DFT results

Ag4Zn2Sn2S2Te5I (P1), middle pair; HSE06; calculated largest eigenvalue gap in the neighborhood of the Fermi level: 0.365 eV; calculated HOMO-LUMO gap: 0.365 eV
Cs2PbSbH (P21/m), As substituting for Sb, 1 in 8; PBEsol; calculated largest eigenvalue gap in the neighborhood of the Fermi level: 0.285 eV; calculated HOMO-LUMO gap: 0.285 eV